| Crystal | Symmetry | Case | Theory | Shortest distance between the two Sb atoms [Å] |
|---|---|---|---|---|
| Sn2Pt2SbS7 | Pm | middle pair | r²SCAN+D3(BJ) | 3.701 |
| Zn₄Cd₄SbSe₅Te₂ | #1 | short dopant–dopant distance | GGA-PBE | 3.050 |